DFT results

Calculations on Mn3IrRhTe8 in Cm (at 4 GPa) with LDA yield a magnetic moment of 0.45 μB per atom.

With mBJ, we obtain for BaCaMnO$_4$ in I4mm (with the lattice vectors of BaSrMnO$_4$) a magnetic moment of 0.00 μB per atom.

Calculations on PbNiC2O6 in R-3m (at 2.5 GPa) with PBEsol+U yield a magnetic moment of 0.20 μB per atom.

With TPSS, we obtain for Fe$_2$P$_2$O$_7$ in C2/m (uniaxial strain ∥ [010]: -0.5%) a magnetic moment of 0.73 μB per atom.

With TM, we obtain for PtCoGa in C2/m a magnetic moment of 0.39 μB per atom.

With HSE06, we obtain for Fe$_4$Cd$_3$Ge in P4/mmm (remark: doubtful: it relaxed to a cell whose proportions differ from the given one's by over 8%) a magnetic moment of 1.53 μB per atom.

With N12, we obtain for Fe4CoNi2 in Fmm2 (+3% biaxial strain in the (001) plane) a magnetic moment of 1.83 μB per atom.

Calculations on Mn$_7$NiN$_2$ in P4/mmm with HSE06 (remark: doubtful) yield a magnetic moment of 1.27 μB per atom.

Calculations on BaMnZnF6 in P312 with B3LYP yield a magnetic moment of 0.56 μB per atom.

With TASK, we obtain for Mn$_3$WO$_6$ in R$\bar{3}$ (remark: not the ground state) a magnetic moment of 1.50 μB per atom.

Calculations on Fe12NiPd3 in Pm-3m (on the lattice of Fe12Co3Ni) with HSE06 yield a magnetic moment of 2.41 μB per atom.

Calculations on Co$_3$PdNi$_4$ in Pmm2 with r2SCAN yield a magnetic moment of 1.11 μB per atom.